Task: estimate the r2SCAN meta-GGA result for Rh₂AuGa (P4/mmm).
Answer: elastic stiffness C11 266 GPa, elastic stiffness C12 156 GPa, elastic stiffness C13 171 GPa, elastic stiffness C33 256 GPa, elastic stiffness C44 95.0 GPa and elastic stiffness C66 76.7 GPa